* pristine molybdenum (110) substrate, Cr atom (bonded to 6 C) of intact adsorbed Cr(CO)6, coverage 0.89 per nm²: r2SCAN ΔSCF on r2SCAN+rVV10 geometries (remark: its lab check passed, but had no case like this; its calibration, in a metal, may not carry over; less sure for a transition metal in a compound) Cr 2p3/2 binding energy (referenced to the Fermi level, calibrated to one measured line) 574.32 eV